Computed values

We ran PBEsol on MoZn3O6 (space group R3) (+2% biaxial strain in (0001), no Poisson relaxation) and found that its lowest q = 0 optical phonon frequency ν_opt (minus sign if imaginary) is 55.00 cm^-1, its orientationally averaged electronic relative permittivity εr,∞ is 5.754, its directionally averaged long-wavelength refractive index is 2.399 and its birefringence n∥ − n⊥ relative to the optic axis is -0.190.

We ran HSE06 on IrCsS2 (space group P-3m1) and found that its calculated E_gap is 2.22 eV.

We ran r2SCAN on Al5SbAs4 (space group Immm) and found that its electronic density of states near the Fermi level (within about 0.2 eV) is 0.307 states/eV per atom.

We ran r2SCAN on AlBaLiSb2 (space group I-4m2) and found that its calculated E_gap is 0.64 eV.